{"compound": "tetragonal Ni4Cu5", "space_group": "I4/mmm, no. 139", "system": "(100) slab, 11.2 Å thick layer", "method": "PBEsol", "surface formation energy [J m-2]": 2.26}
{"compound": "tetragonal Pt4Cu5", "space_group": "I4/mmm, no. 139", "system": "(100) slab, 7.9 Å thick layer", "method": "PBEsol", "surface formation energy [J m-2]": 2.15}